Computed values

At the r2SCAN ΔSCF level, a Zn atom (neighbours O at 1.93, 1.93 and 2.06 Å; H at 1.74 Å; nearest metal Zn at 2.76 Å; 1.74 Å from the defect) at interstitial H (charge -1; as H on metal; nearest metals Zn at 1.7 Å, Zn at 1.8 Å, Zn at 2.3 Å, Zn at 2.4 Å and Zn at 2.7 Å) in amorphous Ga-Zn oxide (Ga:Zn = 1:1) (remark: not checked against measurements; a learned potential made the glass; usually not the lowest form at this charge; includes a lasting rearrangement of the glass; without the cell's charged background, about 0.2 eV higher per unit of positive charge) shows a ΔBE(Zn 2p) relative to the Zn mean in the defect-free film of 0.08 eV.
According to harmonic transition-state theory on optB88-vdW//rev-vdW-DF2, the reaction CH2C(CH)N* → CH2CN* + CH* on Al/Cu-terminated η2-CuAl(001) (axes b < c < a) (remark: the same calculation in rev-vdW-DF2 missed its lab check on barriers) has a log10 of the reverse rate constant in s⁻¹ at 300 °C, per site at unit coverages of -0.4.
According to r2SCAN+rVV10, the etch step (*Si)(*SiH)2SiH → the surface without it + SiH2(g) (SiH2 leaving, with its neighbour's H) on Si(110) with a single hydrogen atom chemisorbed on each first-layer silicon atom (in-plane cell area of 1.25 nm²) (remark: for the first to leave a perfect terrace; its k-points omit Γ, so the gap may be too wide) has a highest occupied eigenvalue of the reacted slab, referenced to the vacuum level, with no gas-phase products present of -5.32 eV and a vacuum-aligned lowest unoccupied level of the product slab, free of gaseous products of -4.08 eV.
According to r2SCAN+rVV10, an unsupported (110) nanosheet comprising 8 cationic layers of m-Hf0.5Zr0.5O2 (P21/c) (Hf planes alternating with Zr planes, HCl coverage: 1 per 38 Å² cell on each face) (remark: not checked against measurements; sensitive to the arrangement of H) has an ECoN in cation layer 7 (numbered from the side with the higher vacuum level) of 6.8 and an ECoN in cation layer 8 (numbered from the side with the higher vacuum level) of 5.9.
According to r2SCAN ΔSCF, an O atom (neighbours Ga at 1.75 Å (which has 3 O), Ga at 1.81 Å (4 O); 2.66 Å from the defect) at an O vacancy (charge +2; the missing O was bonded to 3 Ga; nearest metals Ga at 2.4 Å, Ga at 2.5 Å, Ga at 2.7 Å, Ga at 3.1 Å and Ga at 3.7 Å) in Ga2O3 in the amorphous state (remark: not checked against measurements; a learned potential made the glass; includes a lasting rearrangement of the glass; without the cell's charged background, about 0.2 eV higher per unit of positive charge) has a ΔBE(O 1s) relative to the O mean in the defect-free film of -0.61 eV.
At the r2SCAN+rVV10 level, Bi_Ga in zincblende GaSb shows a closest bismuth–antimony distance, charge state 0 of 2.97 Å and a distance of the Bi atom from the lattice site, charge 0 of 0.65 Å.
According to ωB97M-V/SMD//B3LYP-D4 with no outer waters, the aqueous conversion of [Cr(C3H3O4)(H2O)4]²⁺ (octahedral, quartet, ligand bound by 2 carboxyl O, protonated at carboxyl O) to [Cr(C3H3O4)(H2O)5]²⁺ (octahedral, quartet, ligand bound by 1 carboxyl O, protonated at carboxyl O) (balanced by liquid water; ligand, in any protonation state: malonate) (remark: not checked against measurements) has a standard Gibbs energy change (ΔG°, 25 °C) of -1.9 kJ mol⁻¹.
At the r²SCAN level, an O vacancy (charge 0) in InGaZnO4 in the amorphous state (remark: not checked against measurements; a learned potential made the glass; with the core hole its sign may differ; some sites may ionize in a larger cell; some sites include a lasting rearrangement of the glass) shows a ΔBE(O 1s) (initial state, with defect minus without for the same atoms, mean over O at r ≤ 4 Å from the defect, 64-site average) of 0.03 eV, an initial-state chemical shift of the O 1s binding energy (average for neighbouring O atoms up to 4 Å from the defect, relative to their own defect-free values, lower end of the range over 64 sites) of -0.17 eV, a ΔBE(O 1s) (initial state, with defect minus without for the same atoms, mean over O at r ≤ 4 Å from the defect, max over 64 sites) of 0.24 eV and a 1σ scatter of initial-state O 1s core-level binding-energy shifts over 64 sites, each averaged over the O within 4 Å of the defect, with respect to the same atoms in the defect-free structure of 0.08 eV.
At the rev-vdW-DF2 level, N2O* dissociation to N2* and O* on the Ru(0001) surface at a Cp precoverage of 1.9 nm⁻² (A = 1.59 nm²) (remark: this method missed its lab check on clean surfaces' barriers) shows a barrier height from the adsorbed reactant to the transition state of 0.13 eV, a reverse barrier referenced to the products adsorbed separately of 2.76 eV and an apparent activation energy relative to the gas-phase reactant of -1.37 eV.
At the DD-RSH-CAM level, Nb_Zr in polar orthorhombic ZrO2 (remark: the carriers may be the host's own; a charge may not be stable; a further charge may be stable; this method missed its lab check) shows a lowest charge state that is stable of -5 e.
At the PBEsol on r2SCAN geometries level, one impact of a neutral 25 eV Ar atom on MoS2 (monolayer) (incident normally, aim point 0.1 Å from the uppermost atom, S, path passing top-level S at 0.10 Å and Mo 1.6 Å below the top at 1.73 Å, slab at 0 K) (remark: not checked against measurements; one trajectory, not a mean) shows a total-energy difference, final state (relaxed slab, departed species at rest) minus initial state (undisturbed slab, free projectile) of 6.39 eV.
At the DD-PBE0 on HSE06 geometries level, Au_Ga in 3C-GaP (charge -1, spin 1/2, about Cs symmetry, nucleus: Ga with 4 P at 2.35 to 2.38 Å, 5.87 Å from the atom with the most spin, mean of 2 alike) (remark: the isotropic part lacks core polarization) shows an A_iso(⁶⁹Ga) of 34.6 MHz and a dipolar hyperfine coupling T(⁶⁹Ga) (A∥ = A_iso + 2T) of 5.42 MHz.
At the HSE level, H at an interstitial site in amorphous In-Mg oxide (In:Mg = 5:1 at. ratio) (averaged across 5 hydroxyl sites whose O is coordinated to 1 In and 2 Mg) (remark: a learned potential made the glass; not checked against measurements) shows a lowest barrier for a single proton hop to another O in the +1 charge state of 0.69 eV.
At the LAK on r2SCAN geometries level, an O atom (bonded to 2 Ga and 1 Zn; to 2 Ga and 2 Zn without the defect; 2.88 Å from the defect) at an O vacancy holding one H (charge -1; as H on metal; the missing O was bonded to 2 Ga and 1 Zn; nearest metals Ga at 1.4 Å, Zn at 1.8 Å, Ga at 2.2 Å, Ga at 3.1 Å and Ga at 3.2 Å) in Ga-Zn-O in the amorphous phase (Ga:Zn at. ratio 2:1) (remark: such values missed their lab check; a learned potential made the glass; metals trap two of the electrons) shows a ¹⁷O quadrupole coupling C_Q (eQV_zz/h) of -4.83 MHz.
At the r2SCAN+rVV10 level, an unsupported (101) thin film of I41/amd anatase TiO2 with a thickness of 6 metal-atom layers (2 × 1 lateral supercell, no passivation, La_Ti ×1 and F_O ×1 per 39 Å² cell, dopants in the outermost cation plane) (remark: not checked against measurements) shows a mean CN_eff(La) of 4.8, a mean La–ligand bond length of 2.289 Å, a ⟨q_Bader⟩ of La of 2.21 e, an average number of cation neighbors of F of 2, a mean F–ligand bond length of 2.200 Å and a ⟨q_Bader⟩ of F of -0.79 e.
At the rev-vdW-DF2//r2SCAN+rVV10 level, the reaction C2H5* → H* + C2H4(g) (β-hydride elimination; the group's β H atom goes to a surface Sb atom that is three or more bonds from its site) at two bonded surface atoms (In-C2H5 and bare Sb) on InSb (110) surface, otherwise clean (surface supercell of 1.80 nm²) (remark: not checked against measurements) shows an E_des (product) of 0.10 eV.
According to r²SCAN, Ga at the Σ7 (321)[-111] symmetric tilt grain boundary in bcc Mo (one solute atom per 0.93 nm²) (remark: this method missed its lab check) has an E_seg at the most favorable segregation site, relative to a substitutional site in bulk Mo (negative if bound) of -0.70 eV.
According to r2SCAN-D4/SMD//B3LYP-D4, the oxidation of the Si-Si bond in the silicon cluster model Si(SiH3)2(OH)-SiH3 by H2O2 in aqueous solution (reactants plus 4 explicit H2O, etchant conc. 1 M, multistep oxidative route) (remark: this method missed its lab check) has a free energy of activation ΔG_act (25 °C, max. rise from reactants or any prior minimum) of 63.2 kJ mol⁻¹ and a log10(k_Eyring/s⁻¹) per bond at 25 °C with 1 mol/L etchant of 1.7.
At the r2SCAN on HSE06 geometries level, W_Hf in hafnium oxide (HfO2) in Pca21 (charge -1, spin 3/2, about C1 symmetry, nucleus: O with 3 Hf at 2.10 to 2.23 Å and 1 W at 2.23 Å, 2.23 Å from the atom with the most spin) (remark: the electron may be partly the host's own; in a test radical the isotropic part was over 25% off the all-electron value) shows an isotropic ¹⁷O hyperfine constant A_iso of -6.84 MHz and a ¹⁷O anisotropic HFCC A_aniso (A∥ = A_iso + 2A_aniso) of 1.28 MHz.
At the LAK on r2SCAN geometries level, an O atom (bonded to 1 In, 1 Ga and 1 Zn; 2.93 Å from the defect) at an O vacancy holding one H (charge +1; as H on metal; the missing O was bonded to 2 In, 1 Ga and 1 Zn; nearest metals In at 2.0 Å, Zn at 2.1 Å, In at 2.4 Å, Ga at 3.0 Å and Ga at 3.3 Å) in amorphous In-Ga-Zn-O (In:Ga:Zn = 1:3:2) (remark: such values missed their lab check; a learned potential made the glass) shows a ¹⁷O quadrupole coupling C_Q (eQV_zz/h) of 2.85 MHz.
At the HSE level, a nearest-neighbor Hf_Ge–Va_O pair in hexagonal GeO2 (charge +1, spin 1/2, about C1 symmetry, nucleus: Ge with 3 O at 1.77 to 1.78 Å, with the most spin) (remark: this charge is never the stable one; the isotropic part lacks core polarization) shows a smallest-magnitude principal value of the ⁷³Ge hyperfine tensor of -627 MHz, an intermediate-magnitude principal value of the ⁷³Ge hyperfine tensor of -628 MHz and a principal component of A(⁷³Ge) with the largest absolute value of -695 MHz.
At the PBE0-D3(BJ)//ωB97X-D3(BJ) level, the gas-phase proton-transfer reaction Si(CH3)(OCH3)3 + CH3OH → Si(OCH3)4 + CH4 (remark: the same calculation in ωB97M-V missed its lab check on activation energies) shows an activation enthalpy ΔH‡ at 298 K for the singlet pathway from isolated reactants of 152.1 kJ mol⁻¹.
According to binary-encounter-Bethe (BEB) theory on Hartree-Fock orbitals with an ωB97M-V threshold, gaseous BMe(NMe2) (name: (dimethylamido)(methyl)boron) (remark: this method missed its lab check) has a peak electron-impact TICS of 12.7 Å².
According to r2SCAN-D4//ωB97X-D3(BJ), the gas-phase dissociative electron attachment e⁻ + La(NMe2)3 → La(NMe2)2⁻ + NMe2 (remark: not checked against measurements) has a thermochemical threshold at 0 K of 2.71 eV.